DFT results

[HSE06] Zn2SiO4 (I-42d), Mn substituting for Si, 1 in 4 (remark: doubtful): theoretical largest spacing between adjacent energy levels near the Fermi level = 2.005 eV [observed: undoped Zn2SiO4 (willemite, R-3): band gap 5.4 eV]
[r2SCAN] intermetallic Fe13In3 (#38): formation energy from the elements = 0.1 eV atom⁻¹
[SevenNet-l3i5 (machine-learned potential)] intermetallic NiCu3 (#166): bulk modulus K = 152 GPa
[PBEsol] Al2Ba3GeSi (#44): density of states within about 0.2 eV of the Fermi energy = 0.552 states/eV per atom, G_Hill = 21.30 GPa, VRH-averaged elastic modulus E = 53.32 GPa, polycrystalline Poisson's ratio ν (Hill average) = 0.252, longitudinal wave velocity of the polycrystalline aggregate = 3.815 km/s, aggregate shear-wave velocity V_S = 2.198 km/s
[HSE06] K2Bi8Se13 (P-1), Sb substituting for Bi (site 2 of 4), 1 in 16: theoretical largest spacing between adjacent energy levels near the Fermi level = 1.255 eV, theoretical energy separation between the highest filled and lowest empty states = 1.255 eV [observed: undoped K2Bi8Se13 (β, P21/m): optical gap 0.54 eV (approximate value, optical)]
[PBEsol] KTbS2 (potassium terbium sulfide) (#166), substitutional Ce impurity at the Tb site, 1 in 7 (remark: doubtful): lattice parameter a = 4.036 angstrom, cell parameter along the c axis = 21.71 angstrom, average nearest-neighbor distance at the 6-coordinate dopant site = 2.776 angstrom, volume change per atom = 1.102 %
[BEEF-vdW] BaNb4O6 (barium niobium oxide) (#123), substitutional B impurity at the O site (6-fold site), 1 in 24: density of states within about 0.4 eV of the Fermi energy = 0.270 states/eV per atom
[LDA] Fe3Ge (iron germanide) (#225), (110) face, 8.0 Å film: density of states within about 0.2 eV of the Fermi energy = 1.050 states/eV per atom, electron spin polarization in an energy window around E_F = -35.60 %, largest atomic spin magnetic moment = 2.546 μB
[HSE06] CuAlGe (copper aluminum germanide) (#216), neutral Al self-interstitial, 24-atom cell: density of states within about 0.4 eV of the Fermi energy = 0.241 states/eV per atom
[r2SCAN] intermetallic Rh3Cu3Ni2 (#38) (remark: doubtful): total magnetic moment per atom = 0.5 Bohr magnetons per atom
[LDA] CrMnSe4 (chromium manganese selenide), neutral missing Mn atom in a sheet, 36-atom cell: density of states within about 0.4 eV of the Fermi energy = 0.644 states/eV per atom, electron spin polarization in an energy window around E_F = 48.04 %, total spin moment per cell = 24.52 μB, largest atomic spin magnetic moment = 2.783 μB
[HSE06] Sn5S6 (tin sulfide) (#12), (010) face, 11.2 Å film: CBM depth below vacuum = 4.2 eV
[SOGGA] intermetallic Pd6Cu6In2Sn (#12) (remark: doubtful: it includes the strain energy of another functional's geometry): Pd2Cu2Sn–Pd2Cu2In mixing energy (C2/m endmembers as reference) = 0.484 meV per atom
[r2SCAN] YSc2In2N5 (yttrium scandium indium nitride) (#160), substitutional Ti impurity at the Sc site (site 1 of 2), 16.7% Ti: lattice parameter a = 3.289 angstrom, cell parameter along the c axis = 39.87 angstrom, average nearest-neighbor distance at the 6-coordinate dopant site = 2.178 angstrom, volume change per atom = -0.941 %
[optPBE-vdW] Nb4O5 (niobium oxide) (#137), substitutional Bi impurity at the Nb site, 1 in 16: density of states within about 0.4 eV of the Fermi energy = 0.347 states/eV per atom
[HISS] Sc3Se2S (Immm), (001) surface, 5.7 Å film (remark: doubtful: it includes the strain energy of another functional's geometry): surface energy = 0.7 J/m²
[MACE-MPA-0 (machine-learned potential)] Ru4Co3Ir5 (C2): maximum zone-centre vibrational frequency of the computational cell = 193.8 cm⁻¹, RuCo2–RuIr2 mixing energy (Immm endmembers as reference) = -8.501 meV per atom
[HSE06] rhombohedral LaAlO3 (R-3c), H substituting for O, 1 in 24 (remark: doubtful: it includes the strain energy of another functional's geometry): ΔE_sub = 6.7 eV
[LDA] Br6GePbSn (#149): mean atomic volume = 31 Å³ per atom
[r2SCAN] intermetallic RhAgCu5Ta (#123) (remark: doubtful: the cells may differ in a second way, such as a distortion that only some of them made, so their differences needn't come from the stated change): mean atomic volume = 13 Å³ per atom
[r2SCAN+D4+SOC] LuH2Br (R-3m), sheet, 2 layers: theoretical min. direct gap = 2.087 eV
[HSE12] ullmannite-type BiIrTe (001) surface, 6.5 Å film: theoretical min. direct gap = 0.953 eV
[HISS+SOC] dihafnium nitride (001) surface (#58), 4.8 Å film: theoretical energy gap = 0.0 eV
[r2SCAN] intermetallic Rh2PtIn (#139), neutral missing In atom, 32-atom cell: density of states within about 0.4 eV of the Fermi energy = 1.091 states/eV per atom